Simulation summary

Ti(CH3)Cl3 adsorbed on Al-terminated γ-TiAl(110) precovered with 6.6 C2H5 per nm², 1.37 nm² cell by r2SCAN+rVV10//rev-vdW-DF2 (remark: the same calculation in rev-vdW-DF2 missed its lab check on clean surfaces; the surface itself rearranges; an adsorbed state may be short-lived; may include a further rebuilding of the surface; the slab's lower magnetic state isn't used; it binds differently on the clean surface) → ΔE_ads relative to the clean surface (positive = weaker adsorption) 2.03 eV
boron interstitial at the coincident-site interface joining RuAl(110) to the O-terminated α-quartz-type SiO₂(0001) face, one solute atom per 1.26 nm², matched at 10:6 surface cells, rotated by 0°, SiO2 strained by 1.1% and -1% by GGA-PBEsol (remark: not checked against measurements; an idealized interface, with no sites tried inside the SiO2; the partner has distorted; a lower, rearranged form isn't counted; the interface was relaxed in a higher electronic state) → most negative segregation energy from an interstitial site in bulk RuAl (negative if segregation is favoured) -1.23 eV
gaseous Si(SiMe3)F3, name: trifluoro(trimethylsilyl)silane by binary-encounter-Bethe (BEB) theory on G0W0 levels//ωB97X-D3(BJ) (remark: not checked against measurements) → electron ionization (EI) cross-section peak energy 82 eV
amorphous In-Ga oxide (In:Ga = 1:5), Ga atom (bonded to 4 O; 3.74 Å from the defect) at interstitial H (charge +1; as a hydroxyl; nearest metals Ga at 2.3 Å, Ga at 2.5 Å, Ga at 2.6 Å, Ga at 3.0 Å and Ga at 3.2 Å) by HSE06 on r2SCAN geometries (remark: such values missed their lab check; a learned potential made the glass) → ⁷¹Ga QCC (C_Q) 24.5 MHz
amorphous 1:1:2 indium-gallium-zinc oxide, O atom (of a hydroxyl; neighbours Zn at 1.97 Å (which has 4 O), Zn at 2.00 Å (4 O), Zn at 2.38 Å (4 O); H at 0.982 Å; 0.98 Å from the defect) at interstitial H (charge +1; as a hydroxyl; nearest metals Zn at 2.3 Å, Zn at 2.4 Å, Ga at 2.8 Å, Zn at 3.1 Å and Ga at 3.2 Å) by r2SCAN with half a core hole (remark: such values missed their lab check; a learned potential made the glass) → change in oxygen K-edge X-ray absorption onset energy from that of the same atom without the defect 1.86 eV, O K-edge NEXAFS centroid shift referenced to the same atom without the defect 1.26 eV
α-Al₂O₃, Ca_Al–Va_O complex, charge 0, spin 1/2, about C1 symmetry, nucleus: Al with 5 O at 1.80 to 1.97 Å, 2.91 Å from the atom with the most spin by HSE (remark: the isotropic part lacks core polarization) → ²⁷Al isotropic hyperfine coupling constant 82.8 MHz, axial part b of the aluminum-27 hyperfine interaction (A∥ = A_iso + 2b) 10.5 MHz
the reaction Al(iPr-amd)(C2H5)2* → Al(C2H5)2* + iPr-amd* on Al-terminated NiAl(100), iPr-amd: N,N'-diisopropylacetamidinate by harmonic transition-state theory on rev-vdW-DF2 (remark: this method missed its lab check on barriers; a bond is so stretched that an adsorbate may be little more than its pieces) → log10 of the forward rate coefficient in s⁻¹ at 200 °C 8.4, log10 of the forward rate coefficient in s⁻¹ at 300 °C 9.3, log10 of the forward rate coefficient in s⁻¹ at 400 °C 9.9
baddeleyite (ZrO₂), N_O–Y_Zr complex, charge +1, spin 1/2, on the O site with 3 Zr at a mean 2.09 Å, about C1 symmetry, nucleus: O with 3 Zr at 2.07 to 2.12 Å, 2.71 Å from the atom with the most spin by HSE → ¹⁷O HFC principal value A_ii (lowest in magnitude) -4.51 MHz, principal component of A(¹⁷O) with the second-largest magnitude -4.58 MHz, oxygen-17 hyperfine interaction tensor eigenvalue farthest from zero -18.2 MHz, A_iso^core(¹⁷O) 3.57 MHz